First-principles data

rhombohedral Sc3In2Ga2N7 (R3m) by HLE16 => hole mass (harmonic mean over directions) 0.791 m_e
rhombohedral Na2InBiI6 (R3) by DFT (LDA) => hole mass (harmonic mean over directions) 0.727 m_e
rhombohedral ZnPb4S5 (R-3m) by DFT-r2SCAN => hole mass (harmonic mean over directions) 0.187 m_e
TiSn4S10 (P-3m1) by rev-vdW-DF2 => hole mass (harmonic mean over directions) 1.357 m_e
C7H7BrN2S (P-1), at 2 GPa by DFT (LDA) => hole mass (harmonic mean over directions) 2.629 m_e
orthorhombic Pb3HgSe2Te2 (Amm2) by DFT-r2SCAN (remark: doubtful) => hole mass (harmonic mean over directions) 0.154 m_e
monoclinic P2TeSeS (C2/m) by rev-vdW-DF2 => hole mass (harmonic mean over directions) 0.354 m_e
monoclinic CsAlS2 (C2/c), -2.25% strain along [010], no Poisson relaxation by DFT (LDA) => hole mass (harmonic mean over directions) 1.880 m_e